α-cristobalite SiO2(101) with 4.9 single silanols per nm², reaction O-InEt2* + O3 → O-InEt(OOOEt)* (oxidant's insertion; following O-H* + InEt3 → O-InEt2* + C2H6; the grafted In is bonded to one O and one OH of the surface), 1.63 nm² cell
functional: RPBE//r2SCAN+rVV10
remark: not checked against measurements; an electron probably moves on adsorption; its electronic state is in doubt; one determinant describes ozone poorly; the surface has already gained unpaired spins
activation barrier from the adsorbed state: 0.14 eV